Mo(110), with half a layer of O in threefold hollows (2×1), Al atom (bonded to 3 C, and to O of the surface) of intact adsorbed AlEt3, coverage 0.89 per nm²
functional: r2SCAN ΔSCF on r2SCAN+rVV10 geometries
remark: not checked against measurements; at best metastable, as a reacted form is lower
core-level Al 2p3/2 binding-energy shift (relative to Al bonded to 3 C in gaseous AlEt3, after adding the adsorbate-free surface's work function): -1.27 eV
initial-state part of the Al 2p3/2 shift (relative to Al bonded to 3 C in gaseous AlEt3, after adding the adsorbate-free surface's work function): 1.07 eV
final-state (screening) part of the Al 2p3/2 shift (relative to Al bonded to 3 C in gaseous AlEt3, after adding the adsorbate-free surface's work function): -2.34 eV

gaseous InMe(AsH3), name: (arsine)(methyl)indium
functional: binary-encounter-Bethe (BEB) theory on Hartree-Fock orbitals with an ωB97M-V threshold
remark: not checked against measurements
electron-impact ionization rate coefficient (Maxwellian electrons, kT = 2 eV): 1.2e-15 m³/s
electron-impact ionization rate coefficient (Maxwellian electrons, kT = 3 eV): 6.1e-15 m³/s
electron-impact ionization rate coefficient (Maxwellian electrons, kT = 5 eV): 2.8e-14 m³/s
electron-impact ionization rate coefficient (Maxwellian electrons, kT = 10 eV): 1.1e-13 m³/s

Ru(0001) (clean surface), reaction [C4H9S]* + Ti(NMe2)4 → NMe2* + [C4H9S]Ti(NMe2)3 (Ti(NMe2)4 = tetrakis(dimethylamido)titanium) at a full inhibitor layer of butanethiol (bound by BuSH → C4H9S* + ½ H2; 5.7 per nm²), 1.57 nm² surface unit cell, gas-phase pressure of 10 Pa
functional: transition-state theory on r2SCAN+rVV10
remark: not checked against measurements; a structure isn't fully relaxed; a surface atom is drawn up, over an unknown barrier; an inhibitor lifts off the surface, over an unknown barrier; from a constrained structure, not a true saddle; with estimated vibrations
log10 of the prefactor of the reaction from the adsorbed state in s⁻¹ (250 °C): 8.1
log10 of the rate constant of the reaction from the adsorbed state in s⁻¹ (250 °C): -57.2

the reaction NH3* + Br* → NH2* + HBr* on Al-terminated Al3Ta(110)
functional: harmonic transition-state theory on r2SCAN+rVV10//rev-vdW-DF2
remark: the same calculation in rev-vdW-DF2 missed its lab check on barriers; a lower minimum lies just before the saddle
log10 of the forward rate constant in s⁻¹ (200 °C, per site at unit coverages): -2.7
log10 of the forward rate constant in s⁻¹ (300 °C, per site at unit coverages): -0.2
log10 of the forward rate constant in s⁻¹ (400 °C, per site at unit coverages): 1.6